Simulation summary

[DFT (r2SCAN)] Mo₄TaW in No. 65: D_calc = 12.95 g/cc, mean NN distance = 2.738 angstrom, length of lattice vector a = 4.487 angstrom, b-axis length = 9.531 angstrom, lattice parameter c = 4.490 angstrom, ⟨d_NN⟩ (W site, 8-fold coordination) = 2.760 angstrom
[DFT (r2SCAN)] L12 Cu₃Pd in No. 221 (remark: without LO-TO splitting): ω_max(Γ) = 243 cm-1
[r2SCAN+D4] Ba₆Se₃TeS₂ in No. 12, biaxial ε_∥ = -3%, (001) plane: strain energy E_s = 17.68 meV per atom, mean in-plane normal stress in the tension-positive convention = -2.709 GPa
[r2SCAN+SOC] Rh₆NbV in No. 123: mean density of states in a window of roughly ±0.2 eV centred on E_F = 0.510 states/eV per atom
[DFT (PBEsol)] TiHf₂O₆ in No. 12: average electronic part of the relative permittivity = 4.650, long-wavelength index of refraction (isotropic average) = 2.156
[DFT (r2SCAN)] ordered Mg₀.₅Zn₀.₅O in No. 187, biaxial ε_∥ = +3%, (101̄0) plane: lattice parameter c = 4.404 angstrom, D_calc = 4.428 g/cc, mean NN distance = 1.997 angstrom, d_min(Mg–first shell) = 1.995 angstrom, first-shell Mg bond distance (max.) = 2.202 angstrom, strain perpendicular to the (101̄0) plane = -3.633 %
[DFT (PBEsol)] Sr2ZnO3 in Imm2 (remark: without LO-TO splitting): ω_max(Γ) = 522 cm-1
[DFT (PBEsol)] TlHF₂ in No. 166: single-crystal elastic constant C13 = 22.64 GPa, single-crystal elastic constant C33 = 36.91 GPa, single-crystal elastic constant C44 = 2.44 GPa, Poisson's ratio (Voigt–Reuss–Hill average) = 0.432, longitudinal acoustic velocity (polycrystalline average) = 2.347 km/s, polycrystalline shear wave velocity = 0.810 km/s